Simulation summary

- ZnPbMg₂Se₄ (space group I4̄2m): LDA formation energy -0.81 eV per atom
- WRuCN (space group I4₁md): vdW-DF2 formation energy 0.34 eV per atom
- Ga₂SrB₂O₇ (space group R32): WC (remark: doubtful: it includes the strain energy of another functional's geometry) formation energy -2.31 eV per atom
- ScPbSnI₇ (space group Cm): TPSS (remark: doubtful: it includes the strain energy of another functional's geometry) formation energy -0.95 eV per atom
- Al₃AuCa₃Ge₂ (space group P6̄2m): HSE06 (remark: doubtful: it includes the strain energy of another functional's geometry) formation energy -0.64 eV per atom
- BaSrGe (space group F-43m): r2SCAN formation energy -0.61 eV per atom
- Pt₄MoTa (space group Pmmm): PET-MAD-S 1.6 (machine-learned potential) formation energy -0.58 eV per atom
- ordered Ag₂Te₀.₅Se₀.₅ (space group P2₁): SCAN+rVV10 formation energy -0.07 eV per atom
- AuLi₃Se₂ (space group R3̄c): MS2 (remark: doubtful: it includes the strain energy of another functional's geometry) formation energy -0.94 eV per atom
- InCu₂Au₃ (space group P6̄m2): r2SCAN formation energy 0.08 eV per atom
- ordered Ti₁.₅Hf₀.₅CN (space group Cmmm): r2SCAN-L formation energy -1.46 eV per atom
- Au₂YMg₂ (space group I4/mmm): r2SCAN formation energy -0.67 eV per atom
- AlZnMg (space group P6̄2m): PBEsol formation energy -0.06 eV per atom
- A15 SnMo₃: WC formation energy 0.00 eV per atom
- CoNbSi₂ (space group P4/nmm): PBEsol formation energy -0.63 eV per atom
- MnFr₂I₄Cl₂ (space group I4/mmm): r2SCAN formation energy -1.39 eV per atom
- TaScBa₂O₆ (space group P4/mmm): r2SCAN formation energy -3.48 eV per atom
- Ga₂Rh₃Ca (space group P6/mmm): HSE06 formation energy -0.80 eV per atom
- CoPtAl2 (space group Pmc21): PET-OMat-S (machine-learned potential) formation energy -0.61 eV per atom
- ZnNiRhCa₂ (space group Imm2): PET-OMat-S (machine-learned potential) formation energy -0.38 eV per atom
- Zn3HgSe4 (space group Amm2): r2SCAN+D3(BJ) (remark: doubtful: it includes the strain energy of another functional's geometry) formation energy -0.61 eV per atom
- Cd₅OS₄ (space group I4̄m2): HSE06 formation energy -0.80 eV per atom
- MoV₂Si (space group Ama2): PBEsol formation energy -0.54 eV per atom
- HgMg₂S₃ (space group Cc): PBEsol formation energy -1.01 eV per atom